[r²SCAN+rVV10] C7H5FO3 (space group P21/c): mean atoms-in-molecules (AIM) charge on C = 0.40 e, mean atoms-in-molecules (AIM) charge on H = 0.31 e, mean atoms-in-molecules (AIM) charge on O = -1.22 e, mean atoms-in-molecules (AIM) charge on F = -0.69 e
[r²SCAN+U shifted to the HSE06 gap] monoclinic Sr₂NiB₂O₆ (space group C2/m): RI (long-wavelength limit) = 1.76, optical permittivity ε_opt = 3.11, real part of the complex refractive index at 589 nm = 1.78, Δn(λ → ∞) = 0.063, birefringence at a wavelength of 589 nm = 0.065, νd = 59
[r²SCAN+U] rhombohedral MnNiFr₂F₆ (space group R3m): Js = 0.13 T
[r²SCAN+U] triclinic IrCoCuO₆ (space group P1̄): maximum sphere-projected spin moment = 0.68 μ_B, energy of the lowest competing magnetic order relative to the lowest altermagnetic order = -19 meV per magnetic atom
[DFT-r2SCAN] orthorhombic CuHf₃C (space group Cmcm): ΔEf = -0.56 eV/atom
[DFT-r2SCAN] rhombohedral Co₂FeY (space group R3̄m): shear modulus = 44.1 GPa, Young's modulus E = 119 GPa, Poisson's ratio = 0.34, mass per unit volume = 7.31 g cm⁻³, bulk modulus B = 127 GPa, universal elastic anisotropy (AU) = 0.83
[DFT-r2SCAN] LaFeAl9 (space group P63/mmc): B0 = 90 GPa
[DFT-r2SCAN] GaAl5 (space group Cmmm): unscreened Drude plasma frequency ħω_p = 11.47 eV, minimum Drude plasma frequency over polarization directions = 10.99 eV, lowest plasmon excitation energy = 15.41 eV, negative of the ratio of the real to the imaginary part of the permittivity at 633 nm = 1.7, solar absorptivity of the opaque material = 10 %, visible light transmittance of a 10 nm film = 6 %